Q: What does HISS give for a Si vacancy near the interface of nitrided SiO2 on 4H-SiC(11-20) (2.2 Å into the 4H-SiC from interface 1) (remark: one site in one model; shallow levels aren't counted; a nearby site is lower; a lower state of another sort isn't counted; the defect moves or rebonds away from this site; includes a wider rearrangement of the stack; a broken-symmetry spin state)?
A: The favored charge state with the Fermi energy at the 4H-SiC VBM is 2 e and the defect charge state with the Fermi level at the conduction band edge of 4H-SiC is -3 e.